Task: estimate the PBEsol+D3(BJ) result for CsRbZnSe (space group F-43m).
Answer: lowest zone-center optical phonon frequency (negative if imaginary) 65.02 cm⁻¹, average ε∞ 7.191, orientationally averaged refractive index in the long-wavelength limit 2.682 and extraordinary minus ordinary refractive index 0.000

Q: What does r2SCAN+D3(BJ)-ATM give for LuAl3O6 (space group R3) (remark: doubtful)?
A: The mh* (harmonic average over directions) is 2.449 mₑ.